Q: What does rMS-RPBEl give for ordered PtSi₀.₇₅Ge₁.₂₅ [#215] (remark: doubtful)?
A: The ΔE_mix vs. Fm-3m PtSi₂ and Fm-3m PtGe₂ is 28.12 meV per atom.